| compound | symmetry | system | expt. | method | remark | result |
|---|---|---|---|---|---|---|
| Ag2CuSn | Pmn21 | (100) surface, 9.2 Å film | - | PBEsol | - | avg. NN distance rNN 2.772 Å; slab thickness between the outermost nuclei 7.124 Å; shortest interatomic distance 2.676 Å |
| AlB2-type zirconium diboride (11-20) surface | - | t_film = 6.3 Å | - | PBE | doubtful: it includes the strain energy of another functional's geometry | E_surf 3.38 J/m² |
| B1 lead telluride (110) surface | - | t_film = 6.8 Å | PbTe (cubic, Fm-3m): work function = 5 eV (298 K) | revPBE | - | work function 4.35 eV |
| BaCaTiO4 | #107 | - | - | PBE | - | mean atomic volume 14.2 Å^3/atom |
| Li4Zn4As3P | #215 | - | - | WC | - | effective mass of electrons 0.05 m0 |
| InGa2AlSe6 | #146 | neutral Ga self-interstitial, 30-atom supercell | - | PBEsol | - | density of states N(E) averaged over approximately EF ± 0.4 eV 0.133 states/eV per atom |
| ruthenium (111) surface | #225 | t_film = 15.4 Å | - | EAM (force field) | - | E_surf 2.67 J/m² |
| TiSeTe | - | sheet | - | r2SCAN | - | calculated energy gap 0.50 eV |
| thallium metavanadate (010) surface | #57 | t_film = 21.9 Å | - | HSEsol | - | ionization energy 7.77 eV |
| ZrSnS4 | #10 | two-dimensional crystal, 2-layer stack | - | PBEsol | - | ionization energy 6.56 eV |
| hafnium tetraiodide | #13 | - | HfI4 (C2/c): formation enthalpy = -493.7 kJ/mol, or -1.023 eV/atom (298.15 K) | r2SCAN | doubtful: it includes the strain energy of another functional's geometry | formation energy per atom -1.25 eV/atom |
| ordered Zr0.5Hf0.5O2 (010) surface | #11 | t_film = 3.4 Å | - | PBE | - | ionization energy 7.19 eV |